Calculated properties

Task: estimate the vdW-DF-C09 result for the (11-20) surface of MgPbCSe in R3m (3.9 Å film).
Answer: ionization potential 5.05 eV

Task: estimate the PBEsol result for the (111) face of bcc In (d_slab = 6.6 Å).
Answer: work function 3.94 eV
In the lab, In (phase not stated) shows a work function of 4.12 eV (polycrystal or average over low-index faces).

Task: estimate the PBE result for the (112̄0) face of ZnInAlS₄ in R3m, No. 160 (d_slab = 9.9 Å).
Answer: mean distance to the nearest neighbour 2.347 Å, distance between the film's outermost nuclei 8.194 Å and shortest distance between two atoms 2.215 Å

Q: What does PBE give for TaW in Cmmm, No. 65 (remark: doubtful: it includes the strain energy of another functional's geometry)?
A: The formation energy is -0.04 eV per atom.

Task: estimate the mBJ result for ScAlO3 in C2/m (remark: doubtful).
Answer: mean electron effective mass 1.81 electron masses

Q: What does PBE+D3(BJ) give for the point defect Va_Sn⁰ in SnPtTe₄ in P2/m, No. 10 (24-atom supercell)?
A: The mean outward shift of the defect site's first shell of neighbours is -0.089 Å and the largest shift of a host atom is 0.232 Å.

Q: What does LDA give for the (110) face of Si₂N₂O in Cmc2₁, No. 36 (d_slab = 14.0 Å)?
A: The electron affinity is 3.26 eV.

Q: What does PBEsol give for the (001) face of TiNiSi in P4/nmm, No. 129 (d_slab = 6.2 Å)?
A: The work function is 3.22 eV.